Simulation summary

* Y$_{2}$TeO$_{6}$ in P2$_{1}$2$_{1}$2$_{1}$, #19, 600 K: DFT-r2SCAN lattice thermal conductivity 2.4 W/(m K), isotopically pure lattice thermal conductivity 2.4 W/(m K), lattice thermal conductivity in 100 nm grains 2.0 W/(m K), lattice thermal diffusivity 0.82 mm²/s, isochoric heat capacity 2.90 MJ/(m³ K), heat capacity weighted anharmonic linewidth percent of frequency 3.4
* chalcopyrite-type CuPN$_{2}$, phosphorus 2p3/2 core state: DFT-HSE06 binding energy from the valence band top 132.00 eV